Simulation summary

ordered Cd<sub>0.4</sub>Hg<sub>0.4</sub>Zn<sub>0.2</sub>S [Cm, No. 8], (0 1 0) surface plane, d<sub>slab</sub> = 8.1 Å by r2SCAN+SOC (remark: doubtful: it includes the strain energy of another functional's geometry) -> E<sub>surf</sub> 0.35 J/m2
Nb<sub>2</sub>Zr<sub>4</sub>HfN<sub>7</sub> [Cm, No. 8], neutral N monovacancy (site 4 of 7), 42-atom simulation cell, with respect to the elemental phases by r2SCAN+SOC (remark: doubtful: it includes the strain energy of another functional's geometry) -> defect formation energy 2.43 eV
ordered YCuGe<sub>0.5</sub>Sn<sub>0.5</sub> [P3m1, No. 156], (11-20) surface plane, d<sub>slab</sub> = 6.5 Å by DFT-HSE06 -> computed bandgap 0.00 eV
PbAg<sub>2</sub>Br<sub>4</sub> [C2/m, No. 12], (0 1 0) surface plane, d<sub>slab</sub> = 11.2 Å by vdW-DF2 -> conduction band minimum below the vacuum level 4.32 eV
In<sub>2</sub>PdPtBa [P4/nmm, No. 129] by rev-vdW-DF2 -> density of states N(E) averaged over approximately E<sub>F</sub> ± 0.4 eV 0.556 states/eV per atom
NiPtSi [P4/nmm, No. 129], (0 0 1) surface plane, d<sub>slab</sub> = 12.0 Å by DFT (LDA) -> work function φ 5.10 eV
Al<sub>4</sub>In<sub>3</sub>P<sub>6</sub>As [Cm, No. 8], Ge-on-Al substitution (site 3 of 4), on 1 of 12 sublattice sites by DFT-r2SCAN (remark: doubtful) -> substitutional energy 2.22 eV
Mn<sub>3</sub>VTe<sub>8</sub>, 2D form by DFT-HSE06 (remark: doubtful: the moment doesn't fit the electron count, so bands are partly filled on this k-mesh) -> computed occupied-unoccupied gap 0.000 eV, highest spin moment of any atom 3.950 Bohr magnetons
Ba<sub>3</sub>O [Cmme, No. 67] by DFT-r2SCAN -> lattice constant a 6.394 Å, unit-cell parameter b 20.84 Å, c 6.670 Å, crystallographic density D<sub>x</sub> 3.198 g/cc, average nearest-neighbor distance 3.013 Å, shortest interatomic distance 2.489 Å
PdNF [P-1, No. 2], O-on-F substitution, on 1 of 12 sublattice sites by optPBE-vdW -> density of states N(E) averaged over approximately E<sub>F</sub> ± 0.4 eV 0.312 states/eV per atom
Cu<sub>4</sub>Pt<sub>5</sub> [I4/mmm, No. 139], (1 0 0) surface plane, d<sub>slab</sub> = 16.1 Å by DFT-r2SCAN -> E<sub>surf</sub> 1.81 J/m2
Cd2InSbO6 [R3], Al substituting for Cd (3-fold site), 1 in 6 by DFT-PBEsol -> computed widest band gap in the vicinity of the Fermi level 0.457 eV, computed occupied-unoccupied gap 0.000 eV
Mo<sub>3</sub>S<sub>3</sub>SeTe<sub>2</sub> [Cm, No. 8] by r2SCAN+rVV10 -> effective mass of electrons 0.71 mₑ
YPt2Ni3 [P6/mmm] by DFT-PBEsol -> average volume per atom 15.0 Å³/atom
Pt<sub>7</sub>Ir [Fm-3m, No. 225] by DFT-r2SCAN -> lattice constant a 7.856 Å
cesium monouranate [I4/mmm, No. 139], (1 0 0) surface plane, d<sub>slab</sub> = 4.4 Å by DFT-r2SCAN -> E<sub>vac</sub> − E<sub>VBM</sub> 3.80 eV
Al<sub>3</sub>IrMg<sub>2</sub> [P6<sub>3</sub>/mmc, No. 194], neutral Al-on-Mg antisite defect, 36-atom simulation cell by DFT-r2SCAN -> density of states N(E) averaged over approximately E<sub>F</sub> ± 0.4 eV 0.363 states/eV per atom
MgIn12Sn3 [P4/mmm], neutral Sn-on-In antisite (site 4 of 5), 32-atom cell by DFT-r2SCAN -> density of states N(E) averaged over approximately E<sub>F</sub> ± 0.4 eV 0.413 states/eV per atom
PtCu3 [Pm-3m], Zr substituting for Pt, 1 in 8 by DFT-PBEsol -> density of states N(E) averaged over approximately E<sub>F</sub> ± 0.4 eV 0.432 states/eV per atom
CsRbBrI [P4/mmm] by DFT-PBEsol -> second-order elastic constant C<sub>13</sub> 3.25 GPa, second-order elastic constant C<sub>33</sub> 29.40 GPa, second-order elastic constant C<sub>44</sub> 2.90 GPa, ν<sub>H</sub> 0.297
In<sub>7</sub>Mg [Fm-3m, No. 225], Ca-on-Mg substitution, on 1 of 4 sublattice sites by DFT-PBEsol -> substitutional energy -1.12 eV
CoLa<sub>2</sub>Ba [P-3m1, No. 164], (11-20) surface plane, d<sub>slab</sub> = 8.1 Å by DFT-r2SCAN -> density of states N(E) averaged over approximately E<sub>F</sub> ± 0.2 eV 1.160 states/eV per atom
Sc<sub>6</sub>Te<sub>3</sub>SeS<sub>2</sub> [C2/m, No. 12], Cl-on-S substitution, 16.7% Cl-doped by DFT (LDA) -> density of states N(E) averaged over approximately E<sub>F</sub> ± 0.4 eV 0.471 states/eV per atom
Fe<sub>2</sub>Ba<sub>2</sub>OSe<sub>2</sub>F<sub>2</sub> [I4/mmm, No. 139], (1 0 0) surface plane, d<sub>slab</sub> = 4.1 Å by DFT-r2SCAN -> highest spin moment of any atom 3.382 Bohr magnetons
NiPd<sub>2</sub>Co<sub>2</sub> [I4mm, No. 107], (1 1 0) surface plane, d<sub>slab</sub> = 5.5 Å by HSEsol (remark: doubtful: it includes the strain energy of another functional's geometry) -> E<sub>surf</sub> 1.66 J/m2
In<sub>3</sub>Sc<sub>4</sub>Mg [Pmma, No. 51], neutral Sc monovacancy (site 1 of 2), 32-atom simulation cell, with respect to the elemental phases by DFT-r2SCAN -> defect formation energy 1.58 eV
Ti<sub>2</sub>ScBa<sub>3</sub>O<sub>9</sub> [P-3m1, No. 164] by DFT-HSE06 (remark: doubtful: the cell isn't fully relaxed) -> E<sub>f</sub> -3.10 eV/atom
A15 IrV<sub>3</sub> [Pm-3n, No. 223], Pt-on-vanadium substitution, on 1 of 24 sublattice sites by DFT-r2SCAN -> density of states N(E) averaged over approximately E<sub>F</sub> ± 0.4 eV 0.776 states/eV per atom
Sc2TeSeCl2 [C2/c] by SG4 (remark: doubtful: it includes the strain energy of another functional's geometry) -> alloy formation enthalpy from the Pmmn parent compounds ScSeCl and ScTeCl 7.119 meV per atom
RbCsSe [P4/nmm, No. 129] by DFT-r2SCAN -> lattice constant a 5.833 Å, c 8.250 Å, crystallographic density D<sub>x</sub> 3.518 g/cc, average nearest-neighbor distance 3.551 Å, average nearest-neighbor distance around Se (CN = 8) 3.573 Å
ordered Cd<sub>0.5</sub>Hg<sub>0.5</sub>S [P3m1, No. 156], Cl-on-S substitution (next to 4 Cd), on 1 of 16 sublattice sites by DFT-r2SCAN -> lattice constant a 4.207 Å, c 13.69 Å, doped-site bond distance d<sub>avg</sub>, averaged over the 4 nearest neighbours 2.786 Å, volume change per atom 1.964 %
Al2Se5 [C2/m], sheet, 1 layer by TASK -> effective mass of electrons 0.34 mₑ